r2SCAN+rVV10 with HSE06 band edges predicts that Fm-3m ScAs(100) on I4/mmm SrO2(001) (remark: this method failed a lab check: a barrier's change between two metals on one substrate) has an electron barrier of 2.91 eV and a hole barrier of 1.80 eV. r2SCAN+rVV10 with HSE06 band edges gives RbLuO₂(0001) [R-3m] deposited on ZnF₂(101) [P4₂/mnm] a valence offset (film less substrate) of 4.89 eV and a conduction offset (film less substrate) of 3.91 eV. r2SCAN+rVV10 with HSE06 band edges predicts that Sn(100) on LaAlO3(10−14) (rhombohedral perovskite structure) has an electron barrier of 1.48 eV. r2SCAN+rVV10 gives HfO₂(100) [Pca2₁]/SrZn₂As₂(0001) [P-3m1] a work of separation of 0.94 J/m², a shortest distance across of 1.99 Å and an interface dipole of -0.65 eV. r2SCAN+rVV10 gives TaN(10-10) [P-6m2]/BaMoO₄(001) [I4₁/a] (remark: this method failed a lab check: work of separation) a work of separation of 0.35 J/m². r2SCAN+rVV10 with HSE06 band edges predicts that GeO₂(101) [P4₂/mnm] deposited on Ca₂SnO₄(111) [Pbam] has a valence offset (film less substrate) of -0.15 eV and a conduction offset (film less substrate) of -0.87 eV. r2SCAN with HSE06 band edges predicts that ScCu2Ga on AlGaN2(000-1) (remark: this method failed its lab check) has an electron barrier of 1.88 eV and a hole barrier of 2.30 eV. r2SCAN+rVV10 with dielectric-dependent hybrid r2SCAN band edges predicts that AgInSe₂(110) [I-42d] deposited on GaSb(110) [F-43m] (remark: not checked against measurements) has a valence offset (film less substrate) of -1.10 eV and a conduction offset (film less substrate) of -0.63 eV.